[optB88-vdW] LiSbS (P21/m): modulus of rigidity (Hill average) = 18.42 GPa, VRH-averaged elastic modulus E = 45.32 GPa, VRH Poisson's ratio = 0.230, longitudinal sound speed in the polycrystalline material = 3.790 km s⁻¹, transverse acoustic velocity vT in polycrystalline form = 2.244 km s⁻¹, Debye temperature derived from elastic moduli = 255.4 K
[PET-OMAD-S (machine-learned potential)] TiPd2Zn (P4/mmm): formation energy from the elements = -0.6 eV atom⁻¹